First-principles data

GGA-PBEsol run on La₄Ni₃Bi₈ (P4̄m2), tin-for-bismuth substitution (site 2 of 4), 1-in-16 replacement finished: average DOS within approximately ±0.4 eV of the Fermi level = 0.702 states/eV per atom